the reaction N(CH3)3* → CH3N(CH2)CH3* + H* on Ru(0001) | RPBE//rev-vdW-DF2 (remark: not checked against measurements) | reaction energy (each species adsorbed separately): -0.15 eV
reaction Mo(N(CH3)2)2* → Mo(CH3NCH2)(N(CH3)2)* + H* on Mo(321) | optB88-vdW//rev-vdW-DF2 (remark: this method puts whole depositions too far uphill) | reaction energy (each species adsorbed separately): -0.87 eV